With hybrid DFT (HSE06), we obtain for W on the Hf site next to Y on the Hf site (W_Hf–Y_Hf) in HfZrO4 [Pc] (an ordered alloy, in its lowest form at each charge) (remark: the supercell may bias an open shell's anisotropy; not checked against measurements) a lowest principal value of the elastic dipole (positive if it expands the crystal) (charge 0) of 0.8 eV, a middle principal value of the elastic dipole (positive if it expands the crystal) (charge 0) of 3.7 eV and a highest principal value of the elastic dipole (positive if it expands the crystal) (charge 0) of 5.3 eV.